Computed values

At the r2SCAN+rVV10 level, amorphous Ge54Ti46 oxide (remark: a learned potential made the glass) shows a density of 3.833 g/cm³, a Young's modulus of 71.441 GPa, a mean coordination of the cations of 4.645, a mean bond length of 1.829 Å and a formation energy of -2.416 eV/atom. At the r2SCAN+rVV10 level, Te-Si-Sb glass (37 at.% Si and 20 at.% Sb, balance Te) (remark: a learned potential made the glass) shows a density of 4.62 g/cm³.